Crystal & Symmetry & System & Functional & Remark & Energy of substitution [eV] \\
\hline
Pt2In3 & P-3m1 & Zn substituting for In (11-fold site), 1 in 18 & HSE06 & - & 0.23 \\
ZnHfN$_2$ & I-42d & C substitutional on N ($\mathrm{C_{N}}$), 1 in every 16 substituted & TM & doubtful: it includes the strain energy of another functional's geometry & 3.90 \\
In$_2$Ga$_2$Al$_3$N$_7$ & Cm & B substitutional on Al ($\mathrm{B_{Al}}$) (site 3 of 3), 1 in every 6 substituted & PET-OMat-S (machine-learned potential) & - & 2.61 \\
M-yttrium tantalate & C2/c & Sn substitutional on Ta ($\mathrm{Sn_{Ta}}$), 1 in every 4 substituted & optPBE-vdW & doubtful: it includes the strain energy of another functional's geometry & 7.00 \\
alpha2-trititanium aluminide & - & Ge substitutional on Ti ($\mathrm{Ge_{Ti}}$), 1 in every 18 substituted & SevenNet-l3i5 (machine-learned potential) & - & -0.69 \\
Ga2S2Te & I41md & Bi substituting for Te, 1 in 8 & r2SCAN & - & 1.24 \\
Nb$_3$Mo$_4$ & R-3 & Ta substitutional on Nb ($\mathrm{Ta_{Nb}}$), 1 in every 12 substituted & r2SCAN & - & -0.15 \\
Mo$_4$Al$_3$ & I4/mmm & W substitutional on Mo ($\mathrm{W_{Mo}}$) (next to 6 Al and 8 Mo), 1 in every 20 substituted & MACE-MPA-0 (machine-learned potential) & - & 0.26 \\
KRhTe$_2$ & R3m & Sn substitutional on Rh ($\mathrm{Sn_{Rh}}$), 1 in every 7 substituted & PBEsol & - & 0.69 \\
Cu3PSSe3 & Cm & Cl substituting for Se (site 1 of 2), 1 in 12 & MACE-MPA-0 (machine-learned potential) & - & -0.43 \\
Ti$_5$C$_3$P$_2$ & R-3m & Si substitutional on C ($\mathrm{Si_{C}}$) (site 1 of 2), 1 in every 12 substituted & MACE-MPA-0 (machine-learned potential) & - & 2.74 \\
tantalum tetratelluride & C2/c & As substitutional on Ta ($\mathrm{As_{Ta}}$), 1 in every 6 substituted & r²SCAN-L & doubtful: it includes the strain energy of another functional's geometry & 2.41 \\
NbPt$_6$In & P4/mmm & Sc substitutional on Nb ($\mathrm{Sc_{Nb}}$), 1 in every 4 substituted & r2SCAN & - & -1.83 \\
Ti3TaC2N2 & R-3m & Zr substituting for Ta, 1 in 4 & HSE06 & - & -0.05 \\
Ca2PtGe3 & P6/mmm & Ga substituting for Ge, 1 in 12 & r2SCAN & - & 0.09 \\
Ag2CuAlSe4 & I-4 & Co substituting for Cu, 1 in 4 & PBEsol & - & 0.04 \\
fluorite-type PtSn$_2$ & - & Cr substitutional on Pt ($\mathrm{Cr_{Pt}}$), 1 in every 8 substituted & r2SCAN & - & 1.71 \\
purple gold (AuAl$_2$) & - & Pb substitutional on Au ($\mathrm{Pb_{Au}}$), 1 in every 16 substituted & PBEsol & doubtful & 2.26 \\
Ta5B2P & Fmmm & Sn substituting for Ta (4-fold site), 1 in 20 & r2SCAN & - & 4.52 \\
Cd$_5$ZnS$_2$Se$_4$ & Cm & Sb substitutional on Se ($\mathrm{Sb_{Se}}$) (site 3 of 4), 1 in every 12 substituted & HSE06 & - & 2.84 \\
ordered ZrIn$_{0.5}$Al$_{0.5}$ & I-4m2 & vanadium substitutional on Zr (site 1 of 2), 1 in every 18 substituted & PET-OMat-S (machine-learned potential) & - & 1.14 \\
Sr$_3$BiO$_6$ & R-3 & Fe substitutional on Bi ($\mathrm{Fe_{Bi}}$), 1 in every 4 substituted & vdW-DF-C09 & doubtful: it includes the strain energy of another functional's geometry & -1.68 \\
VTaCSi & P-3m1 & N substitutional on C ($\mathrm{N_{C}}$) (next to 6 V), 1 in every 8 substituted & PBEsol & - & -1.14 \\
FePd$_2$Ni$_7$ & P2/m & Cu substitutional on Pd ($\mathrm{Cu_{Pd}}$), 1 in every 6 substituted & HSE06 & doubtful: it includes the strain energy of another functional's geometry & 0.36 \\
Ag$_3$Cu$_3$Sn$_2$ & P4mm & Cd substitutional on Sn ($\mathrm{Cd_{Sn}}$) (next to 4 Ag and 8 Cu), 1 in every 8 substituted & PBEsol & - & -0.03 \\
NaBa$_3$BiO$_6$ & R-3c & N substitutional on O ($\mathrm{N_{O}}$), 1 in every 24 substituted & SevenNet-l3i5 (machine-learned potential) & - & 4.69 \\
Ni$_3$In & P6$_3$/mmc & Pd substitutional on Ni ($\mathrm{Pd_{Ni}}$), 1 in every 18 substituted & HSE06 & doubtful: the cell isn't fully relaxed & -1.43 \\
AgH$_3$NBr & P2$_1$/m & Pb substitutional on Ag ($\mathrm{Pb_{Ag}}$), 1 in every 8 substituted & PBEsol & - & 0.46 \\
CoSnF6 & R-3 & Cu substituting for Co, 1 in 4 & PBEsol & - & 0.46 \\
silver(I) carbonate & P-6 & Al substitutional on C ($\mathrm{Al_{C}}$) (site 1 of 3), 1 in every 6 substituted & HSE06 & doubtful: it includes the strain energy of another functional's geometry & -0.59 \\
BaAl4 & I4/mmm & Cd substituting for Al (5-fold site), under -1.5% of biaxial strain in the (001) plane, 1 in 20 & r²SCAN+D4 & doubtful: it includes the strain energy of another functional's geometry & -0.05 \\
NaBiZr$_2$O$_6$ & R3 & Pb substitutional on Bi ($\mathrm{Pb_{Bi}}$), 1 in every 4 substituted & LDA & doubtful: it includes the strain energy of another functional's geometry & 1.11 \\